crystal  symmetry  case  theory  remark  substitution energy [eV]
Al₆La₂Zn₃  P31m  point defect Zr_La, 1 in 6  r2SCAN  -  1.4
Cs₄FeO₃  P1̄  point defect Au_Fe, 1 in 4  HSE06  -  2.8
IrP₂  P2₁/c  point defect Ru_Ir, 1 in 12  mBEEF  doubtful: it includes the strain energy of another functional's geometry  1.0
AuSc  Pm3̄m  point defect Cd_Sc, 1 in 16  r2SCAN  -  0.7
TaW₇  P4/mmm  point defect Zr_Ta, 1 in 4  HSE06  -  0.9
La₃Ru₂Sn₇  P2/m  point defect Ga_Sn (site 2 of 4), 1 in 14  PBEsol  -  0.3
Cu₂MgS₄Sb  I4̄2m  point defect Li_Cu, 1 in 8  HSE06  doubtful: it includes the strain energy of another functional's geometry  -1.6
B2 AlPd  -  point defect Zr_Pd, 1 in 16  LDA+SOC  doubtful  2.2
As₃CaRh₄  P4/mmm  point defect Ge_As (8-fold site), 1 in 12  PET-MAD-S 1.6 (machine-learned potential)  -  -0.2
AuCuTeSe3  P21/m  Sb substituting for Te, 1 in 4  PBEsol  -  0.5
Cr₄MoNb  F4̄3m  point defect Re_Mo, 1 in 4  PBEsol  -  -0.1
NbAu2  P6/mmm  Cd substituting for Nb, 1 in 9  HSE06  doubtful  0.9
Ga4NP3  R3m  Se substituting for P (site 2 of 3), 1 in 12  SevenNet-l3i5+D3(BJ) (machine-learned potential)  -  -0.2
S₈Sn₃Ta  P2/m  point defect Cl_S (site 1 of 4), 1 in 16  r2SCAN  doubtful: it includes the strain energy of another functional's geometry  -0.2
damiaoite (In₂Pt)  -  point defect Co_Pt, 1 in 8  TM  doubtful: it includes the strain energy of another functional's geometry  1.7
TaW2MoS8  Cm  As substituting for S (site 1 of 8), 1 in 32  r2SCAN  doubtful: it includes the strain energy of another functional's geometry  2.0